formula  space group  theory  remark  E_mix (ref. ZrVO4F and ZrNbO4F, both C2/m) [meV atom⁻¹]
Zr2NbVO8F2  No. 8  DFT-PBEsol  doubtful: the cell and its end members may not have kept one structure  15.38